[DFT (r2SCAN)] potassium copper vanadium oxide KCu₅V₃O₁₃ (P-1): electron mass (at 3° from [110]) = 2.6 m_e, electron mass (at 20° from [1−10]) = 6.4 m_e
[DFT (r2SCAN)] Ca3Zn2In2 (Cmmm): width of hyperbolic range = 0.00 eV, mean interband ε2 from 800 to 2500 nm = 26
[DFT (r2SCAN)] palladium tin silicide Pd₁₂Sn₃Si (P4/mmm): states at the Fermi level = 0.23 per eV per atom
[DFT (r2SCAN)] zirconium rhenium silicide ZrReSi₂ (Pbam): nearest neighbours (Si–Si) = 2.36 Å, nearest neighbours (Re–Si) = 2.42 Å, nearest neighbours (Zr–Si) = 2.75 Å